Computed values

We ran DFT-LDA on the (11-20) face of hexagonal ordered Ba0.5Ca0.5S (P63/mmc, #194) (6.2 Å film) and found that its VBM depth below vacuum is 3.6 eV.
We ran HSE06 hybrid DFT on Ba2SrLaRuZnO8 (Amm2) and found that its magnetization M is 0.2 μB/atom.
We ran HISS on the (1 0 0) face of tetragonal CaSc2Pd2 (P4/mbm, #127) (7.8 Å film) and found that its calculated band gap is 0.0 eV.
When a (10-10)-oriented film of La3In2Ge (about 9 Å thick (on the ordered crystal's own axes)) is calculated with HSE06 hybrid DFT (remark: doubtful: this k-mesh is coarse for a metal), the work function Φ is 3.0 eV.
We ran DFT-LDA on a neutral gold vacancy defect (VAu) (site 2 of 4) in trigonal AuAgIn (P3m1, #156) (48-atom cell, from the pure elements) (remark: doubtful: it includes the strain energy of another functional's geometry) and found that its formation energy E_f is 0.9 eV.
We ran DFT (PBEsol) on Cd substituting for Zn in Au3Zn (P-6m2) (1 in 9) (remark: doubtful) and found that its mean density of states in a window of roughly ±0.4 eV centred on E_F is 0.387 states/eV per atom.
When a neutral rhodium-on-molybdenum antisite defect (RhMo) in orthorhombic ordered W0.5Mo0.5Rh (Pmm2, #25) (32-atom cell) is calculated with WC, the mean density of states in a window of roughly ±0.4 eV centred on E_F is 0.732 states/eV per atom.
When carbon on the phosphorus site (CP) in orthorhombic Ca5SbP2 (Fmmm, #69) (1 in 8) is calculated with r2SCAN meta-GGA, the energy of substitution is 4.2 eV.
We ran BEEF-vdW on the (1 0 0) face of orthorhombic La2AgCu (Pmn21, #31) (9.4 Å film) (remark: doubtful: it includes the strain energy of another functional's geometry) and found that its E_surf is 0.9 J m⁻².
When tetragonal SrNiSnGe2 (I4mm, #107) is calculated with HISS, the mean density of states in a window of roughly ±0.4 eV centred on E_F is 0.288 states/eV per atom.
When orthorhombic Y2IrNiAl (Imm2, #44) is calculated with r2SCAN meta-GGA, the E_form is -0.8 eV per atom.
When tetragonal TiSiC2 (P-4m2, #115) is calculated with r2SCAN meta-GGA, the E_form is -0.2 eV per atom.
We ran r2SCAN+D3(BJ) on bismuth on the selenium site (BiSe) (site 4 of 7) in monoclinic Ta2Mo2SSe7 (Pm, #6) (1 in 14) and found that its mean density of states in a window of roughly ±0.4 eV centred on E_F is 0.474 states/eV per atom.
When the (1 1 0) face of tetragonal V4CrMn (P4/mmm, #123) (6.1 Å film) is calculated with r2SCAN meta-GGA, the ⟨d_NN⟩ is 2.429 angstrom, the slab thickness between the outermost nuclei is 4.058 angstrom and the smallest interatomic separation is 2.355 angstrom.
When rhombohedral Y3NO3 (R-3m, #166) is calculated with r2SCAN meta-GGA, the lattice parameter a is 6.791 angstrom and the c lattice constant is 16.54 angstrom.
We ran DFT (PBEsol) on a neutral selenium vacancy defect (VSe) in tetragonal Cu2BiInSe4 (I-42m, #121) (32-atom cell, from the pure elements) and found that its formation energy E_f is 1.5 eV.